Calculations on FeRu3Si2 (space group P4/mmm) with r2SCAN+SOC yield an anisotropy constant K of 0.69 MJ/m³ and a magneto-crystalline anisotropy energy E_MCA of 0.33 meV per magnetic atom.

With r2SCAN+SOC, we obtain for ZnFe₂Hf₃ (space group #123) an anisotropy constant K of -1.09 MJ/m³ and a magneto-crystalline anisotropy energy E_MCA of -0.34 meV per magnetic atom.